CrFe2Co in I-4m2; optB86b-vdW; net magnetic moment 0.17 μB/atom
tetragonal AgInSe2 in #84; r2SCAN0; theoretical band gap 4.07 eV; vs lab value: AgInSe2 (chalcopyrite, I-42d): band gap = 1.24 eV